{"formula": "Rb₂NaVO₄", "sg": "P2₁/m, No. 11", "case": "gap: HSE06", "xc": "the Bethe-Salpeter equation (on r²SCAN's bands)", "E_b^BSE (lowest singlet exciton) [eV]": 3.036, "first bright exciton energy above S_1 [meV]": 334, "total oscillator strength of the first bright excitonic transition [per nm³]": 0.19, "polarization-maximized oscillator strength of the lowest bright excitonic transition [per nm³]": 0.6, "singlet–triplet energy gap ΔE_ST [meV]": 347.7}
{"formula": "Cs2Se", "sg": "Pbca", "case": "gap: HSE06", "xc": "the Bethe-Salpeter equation (on r²SCAN's bands)", "E_b^BSE (lowest singlet exciton) [eV]": 0.393, "first bright exciton energy above S_1 [meV]": 50, "energy of the first non-dark singlet exciton relative to the lowest singlet [meV]": 47}
{"formula": "MgHfO₃", "sg": "R3c, No. 161", "xc": "the Bethe-Salpeter equation (on r²SCAN's bands)", "E_b^BSE (lowest singlet exciton) [eV]": 1.042, "first bright exciton energy above S_1 [meV]": 36, "total oscillator strength of the first bright excitonic transition [per nm³]": 0.54, "polarization-maximized oscillator strength of the lowest bright excitonic transition [per nm³]": 1.6, "singlet–triplet energy gap ΔE_ST [meV]": 73.6}
{"formula": "AlWO₄", "sg": "C2/m, No. 12", "xc": "the Bethe-Salpeter equation (on r²SCAN's bands)", "E_b^BSE (lowest singlet exciton) [eV]": 1.147, "energy of the first non-dark singlet exciton relative to the lowest singlet [meV]": 679, "singlet–triplet energy gap ΔE_ST [meV]": 439.3}